[PBEsol] Zr4Cd (I4/mmm, tetragonal) (remark: doubtful): Drude plasma energy (in the basal plane) = 4.005 eV